Simulation summary

gaseous Ru(CO)2(tBu-dad), name: dicarbonyl(1,4-di-tert-butyl-1,4-diazabutadiene)ruthenium; ωB97M-V//ωB97X-D3(BJ) (remark: a ground state's spin is unsure); E(cation//cation) − E(cation//neutral) -0.36 eV; anion relaxation energy (E_relaxed − E_neutral geometry) -0.11 eV